Computed values

[DD-r2SCAN + one-dimensional multiphonon theory with HSE06 coupling] InGaZnO4 (space group P2/m), Zn on Ga's site next to a vacancy of Ga, with its cations ordered, net spin 1 μB at charge -1 and 0 μB at charge -2 (remark: one charge is never the lowest (negative U); the spin is unsure; the pair isn't bound at some charges; one vibration describes it poorly; from an extrapolated curve; other routes probably dominate; such values missed their lab check badly, and real capture can be far faster): direct multiphonon capture cross-section at 300 K (hole capture at charge -2) = 2.6e-17 cm²
[HISS + one-dimensional multiphonon theory with HSE06 coupling] 4H-silicon carbide (space group P63mc, #186), Mg_Si–B_Si center, kk configuration on Si sites, total magnetic moment 2 μ_B for q = -1 and 1 μ_B for q = -2 (remark: the spin is unsure; from an extrapolated curve; other routes probably dominate; such values missed their lab check badly, and real capture can be far faster): direct multiphonon capture cross-section at 300 K (hole capture at charge -2) = 1e-15 cm²
[r2SCAN + one-dimensional multiphonon theory with HSE06 coupling] wurtzite GaN (space group P63mc), Mn on Ga's site next to S on N's site, net spin 3 μB at charge +2 and 4 μB at charge +1 (remark: the pair isn't bound at some charges; from an extrapolated curve; other routes probably dominate; such values missed their lab check badly, and real capture can be far faster): direct multiphonon capture cross-section at 300 K (electron capture at charge +2) = 1.3e-24 cm²
[r2SCAN + one-dimensional multiphonon theory with HSE06 coupling] low quartz (silicon dioxide), Li_i–Mg_Si center, spin-polarized, total moment 2 μB at charge state +1 and 1 μB at charge state 0 (remark: the spin is unsure; such values missed their lab check badly, and real capture can be far faster): direct multiphonon capture cross-section at 300 K (hole capture at charge 0) = 2.9e-15 cm²
[DD-r2SCAN + one-dimensional multiphonon theory with HSE06 coupling] zircon-type hafnium orthosilicate, Ge_Hf defect, spin-polarized, total moment 1 μB at charge state +1 and 0 μB at charge state 0 (remark: the carrier moves to other atoms on the way, and a lower barrier may exist; other routes probably dominate; such values missed their lab check badly, and real capture can be far faster): direct multiphonon capture cross-section at 300 K (hole capture at charge 0) = 1.5e-17 cm²
[DD-r2SCAN + one-dimensional multiphonon theory with HSE06 coupling] polar orthorhombic hafnia (space group Pca21, #29), La_Hf defect, spin-polarized, total moment 3 μB at charge state +2 and 2 μB at charge state +1 (remark: the same atoms are lower as another defect; the spin is unsure; from an extrapolated curve; such values missed their lab check badly, and real capture can be far faster): direct multiphonon capture cross-section at 300 K (hole capture at charge +1) = 1.2e-16 cm²
[HISS + one-dimensional multiphonon theory with HSE06 coupling] zinc-blende gallium(III) arsenide (space group F-43m, #216), V_As–Ga_As center, total spin moment of 0 μB in the +1 charge state and 1 μB in the 0 charge state, with a metastable structure in the 0 charge state (remark: depends on where the coupling is taken; such values missed their lab check badly, and real capture can be far faster): direct multiphonon capture cross-section at 300 K (hole capture at charge 0) = 2.2e-15 cm²
[r2SCAN + one-dimensional multiphonon theory with HSE06 coupling] hexagonal lanthana (space group P-3m1, #164), C_La defect, spin-polarized, total moment 2 μB at charge state -3 and 1 μB at charge state -4 (remark: the same atoms are lower as another defect; such values missed their lab check badly, and real capture can be far faster): direct multiphonon capture cross-section at 300 K (electron capture at charge -3) = 3e-19 cm²